Simulation summary

DFT (PBEsol) predicts that CaClPSr (P4/mmm, tetragonal) has an E$_{form}$ of -1.6 eV atom⁻¹.

WC gives Al$_{2}$NiRu (P4/mmm, tetragonal) a density of states within about 0.4 eV of the Fermi energy of 0.374 states/eV per atom.

DFT (PBE) gives a substitutional Zr impurity at the Nb site (Zr$_{Nb}$) in ordered Ta$_{0.5}$Nb$_{0.5}$W (P2/m, monoclinic) (25% Zr doping) a density of states within about 0.4 eV of the Fermi energy of 0.801 states/eV per atom.

DFT (PBE) predicts that a neutral In monovacancy (V$_{In}$) (next to 3 As and 1 P) in As$_{2}$GaIn$_{4}$P$_{3}$ (Cm, monoclinic) (30-atom supercell, referenced to the pure elements) (remark: doubtful) has an energy of formation of 3.3 eV.

Experiment gives PtS (P42/mmc) a = 3.469, c = 6.109 Å (tetragonal, B17) and a density of 10.04 g/cm³ (300 K). r2SCAN meta-GGA predicts that PtS (P4$_{2}$/mmc, tetragonal) has a lattice parameter a of 3.496 Å, a c-axis lattice parameter of 6.111 Å, a density of 10.10 g/cc, an avg. NN distance r$_{NN}$ of 2.322 Å and a mean separation ⟨d⟩ between platinum and its 4 closest neighbors of 2.322 Å.

DFT-LDA gives MgO$_{5}$Se$_{2}$ (Pbcn, orthorhombic) (remark: doubtful: it includes the strain energy of another functional's geometry) an E$_{form}$ of -1.4 eV atom⁻¹.

HSE06 hybrid DFT predicts that a two-dimensional structure of Br$_{3}$ClFeMg has a largest on-site spin moment of 3.643 μB.

GFN1-xTB (tight binding) predicts that ordered Sn$_{0.25}$Si$_{0.75}$ (Fmm2, orthorhombic) has a bulk modulus B of 76 GPa.

DFT (PBEsol) gives LuS$_{3}$Y (R32, rhombohedral) (remark: doubtful: it includes the strain energy of another functional's geometry) an E$_{form}$ of -2.1 eV atom⁻¹.

r2SCAN meta-GGA gives a neutral Sn monovacancy (V$_{Sn}$) (next to 4 Au and 2 Cu) in Au$_{5}$CuSn$_{6}$ (C2/m, monoclinic) (36-atom supercell, referenced to the pure elements) (remark: doubtful: it includes the strain energy of another functional's geometry) an energy of formation of 1.0 eV.

HSE06@PBE predicts that ordered SnSe$_{0.5}$S$_{1.5}$ (R-3m, rhombohedral) has a calculated E$_{gap}$ of 1.5 eV.

DFT (PBEsol) gives ordered Ga$_{0.5}$Al$_{0.5}$As (Pmn2$_{1}$, orthorhombic) a lattice parameter a of 4.013 Å, a lattice parameter b of 8.030 Å, a c-axis lattice parameter of 5.663 Å, a density of 4.487 g/cc, an avg. NN distance r$_{NN}$ of 2.453 Å and a mean separation ⟨d⟩ between arsenic and its 4 closest neighbors of 2.456 Å.

TPSS gives a two-dimensional structure of Cr$_{2}$Se$_{2}$Te (R3m, rhombohedral) (N = 3 layers) a largest on-site spin moment of 3.088 μB.

PET-MAD-S 1.6 (machine-learned potential) predicts that neutral antisite Ga on the Sc sublattice (Ga$_{Sc}$) (site 2 of 2) in ordered Sc$_{0.75}$Ga$_{0.25}$N (P4/mmm, tetragonal) (32-atom supercell, referenced to the pure elements) has an energy of formation of 4.4 eV.

PET-MAD-S 1.6+D3(BJ) (machine-learned potential) predicts that a (001)-oriented cubic NSc surface (18.0 Å slab) has a surface energy γ of 1.8 J/m2.

HSE06@PBE predicts that a two-dimensional structure of BrIPb (P3m1, trigonal) (number of layers: 1) has a calculated E$_{gap}$ of 3.5 eV.